First-principles data

Task: estimate the r2SCAN result for B4CaO7 [Cmcm] (remark: without LO-TO splitting).
Answer: highest zone-center phonon frequency 1232 cm⁻¹

Q: What does PBEsol+U give for CuF6GaK [C2]?
A: The net magnetic moment is 0.11 μB per atom.